DFT-PBE gives NaCl-type scandium monoselenide(001) (film thickness 8.1 Å) (remark: doubtful: it includes the strain energy of another functional's geometry) a surface energy σ of 0.30 J m-2.
DFT (LDA) predicts that a sheet of SnCuO2 [P4mm] (number of layers: 1) (remark: doubtful) has an electron work function of 5.26 eV.